First-principles data

Task: estimate the r²SCAN result for ScPt₂In in Cmcm.
Answer: ħω_p (intraband, unscreened) 4.92 eV, unscreened plasma energy (minimum over polarisation directions) 4.08 eV, lowest plasmon excitation energy 11.73 eV, −ε1/ε2 at 633 nm 0.44, solar-weighted absorptance of an optically thick sample 38 % and T_vis of a 10 nm film 36 %

Q: What does r²SCAN give for La₄Ga₃ in R-3m?
A: The ħω_p (intraband, unscreened) is 2.54 eV, the unscreened plasma energy (minimum over polarisation directions) is 2.43 eV, the lowest plasmon excitation energy is 11.72 eV, the −ε1/ε2 at 633 nm is 0.17, the solar-weighted absorptance of an optically thick sample is 40 % and the T_vis of a 10 nm film is 23 %.

Task: estimate the r²SCAN result for Ni20Al3B6 in Fm-3m.
Answer: ħω_p (intraband, unscreened) 2.97 eV, lowest plasmon excitation energy 12.75 eV, −ε1/ε2 at 633 nm 0.25, solar-weighted absorptance of an optically thick sample 39 %, T_vis of a 10 nm film 29 % and average interband ε₂ between 800 and 2500 nm 55

Q: What does r²SCAN give for Hf₂Ru₅B₄ in Pbam?
A: The ħω_p (intraband, unscreened) is 2.34 eV, the unscreened plasma energy (minimum over polarisation directions) is 1.38 eV, the lowest plasmon excitation energy is 23.30 eV, the solar-weighted absorptance of an optically thick sample is 51 %, the T_vis of a 10 nm film is 20 % and the width of the hyperbolic region is 0.00 eV.

Task: estimate the r²SCAN result for La₄GaSnO in Cmcm.
Answer: ħω_p (intraband, unscreened) 2.05 eV, unscreened plasma energy (minimum over polarisation directions) 1.88 eV, lowest plasmon excitation energy 8.44 eV, solar-weighted absorptance of an optically thick sample 49 %, T_vis of a 10 nm film 31 % and width of the hyperbolic region 0.00 eV

Q: What does r2SCAN+rVV10 give for Ca₄Au₂Bi₅ in P2/m?
A: The ħω_p (intraband, unscreened) is 5.29 eV, the unscreened plasma energy (minimum over polarisation directions) is 3.02 eV, the lowest plasmon excitation energy is 11.77 eV, the −ε1/ε2 at 633 nm is 0.59, the solar-weighted absorptance of an optically thick sample is 31 % and the T_vis of a 10 nm film is 33 %.

Task: estimate the r²SCAN result for CaIrZnSn in Cmc2₁.
Answer: ħω_p (intraband, unscreened) 4.31 eV, unscreened plasma energy (minimum over polarisation directions) 2.55 eV, lowest plasmon excitation energy 13.68 eV, −ε1/ε2 at 633 nm 0.50, solar-weighted absorptance of an optically thick sample 41 % and T_vis of a 10 nm film 39 %

Task: estimate the r²SCAN result for Sc₈RuIr₂ in C2/m.
Answer: ħω_p (intraband, unscreened) 2.14 eV, unscreened plasma energy (minimum over polarisation directions) 1.65 eV, lowest plasmon excitation energy 12.77 eV, solar-weighted absorptance of an optically thick sample 50 %, T_vis of a 10 nm film 26 % and width of the hyperbolic region 0.00 eV